At the DFT-r2SCAN level, PtLa2Ge3 (Imm2, no. 44) (remark: without LO-TO splitting) shows an ω_max(Γ) of 238 cm-1.

According to DFT-PBEsol, Pt2Ti2GeSi (P-4m2, no. 115) (biaxially strained by +2.4% in the (001) plane, cell otherwise fixed) has an E(ε) − E(0) of 20.60 meV per atom and a mean biaxial stress (tension positive) of 8.109 GPa.

At the DFT-PBEsol level, NaCu3Se2 (P-3m1) shows a harmonic mean of the directional hole effective masses of 0.517 m0, a Voigt–Reuss–Hill shear modulus of 13.68 GPa, a modulus of elasticity (Hill average) of 34.78 GPa, a C11 of 53.19 GPa and a C12 of 22.33 GPa.

According to DFT-r2SCAN, Ga2AlLa3Ba3Si3 (C2, no. 5) has a volume per atom of 30.5 A^3/atom.